First-principles data

Within PBEsol on HSE06 geometries, a pair made of a carbon monovacancy and boron incorporated on the carbon sublattice in 4H-SiC (4H polytype, charge 0, spin 1/2, on the quasi-cubic site of C and the quasi-cubic site of C, about C1 symmetry, nucleus: Si with 3 C at 1.87 to 1.92 Å, 3.21 Å from the atom with the most spin) is found to have a net spin within the atom's Voronoi cell of 0.157 electrons.
A pair made of the hydrogen interstitial and phosphorus incorporated on the silicon sublattice in β-Si3N4 (P6_3/m) (charge -1, spin 1/2, about C1 symmetry, nucleus: Si with 4 N at 1.72 to 1.74 Å, 2.59 Å from the atom with the most spin) was studied in r2SCAN on HSE06 geometries (remark: this charge is never the stable one), where its net spin within the atom's Voronoi cell equals 0.035 electrons.
A pair made of the hydrogen interstitial and fluorine incorporated on the oxygen sublattice in low quartz (SiO2) (charge -1, spin 1/2, about C1 symmetry, nucleus: Si with 1 H at 1.63 Å, 3 O at 1.67 to 1.71 Å, 1 F at 1.68 Å and 1 Si at 2.58 Å, 2.58 Å from the atom with the most spin) was studied in PBEsol on HSE06 geometries (remark: this charge is never the stable one), where its net spin within the atom's Voronoi cell equals 0.108 electrons.
Sn on Si's site next to interstitial H in diamond cubic Si (Fd-3m) (charge 0, spin 1/2, about C3v symmetry, nucleus: Sn with 4 Si at 2.55 to 2.83 Å, part of the defect and with the most spin) was studied in PBEsol on HSE06 geometries (remark: this charge is never the stable one; sensitive to the k-mesh), where its net spin within the atom's Voronoi cell equals 0.169 electrons.
A pair made of the hydrogen interstitial and lanthanum incorporated on the hafnium sublattice in monoclinic HfO2 (P2_1/c) (charge +1, spin 1/2, about C1 symmetry, nucleus: Hf with 7 O at 2.02 to 2.47 Å, 2.05 Å from the atom with the most spin) was studied in HSE06, where its net spin within the atom's Voronoi cell equals -0.014 electrons, its s-projected spin magnetization within the atom's PAW sphere equals -0.001 electrons, its p-projected spin magnetization within the atom's PAW sphere equals -0.001 electrons and its Nd↑ − Nd↓ in the atom's PAW sphere equals -0.013 electrons.
Within r2SCAN on HSE06 geometries, the carbon interstitial in zinc-blende Si0.5Ge0.5 (an ordered alloy, charge +1, spin 1/2, about C2v symmetry, nucleus: Ge with 4 Si at 2.38 to 2.40 Å, 3.33 Å from the atom with the most spin, mean of 4 alike) (remark: sensitive to the k-mesh) is found to have a net spin within the atom's Voronoi cell of 0.037 electrons.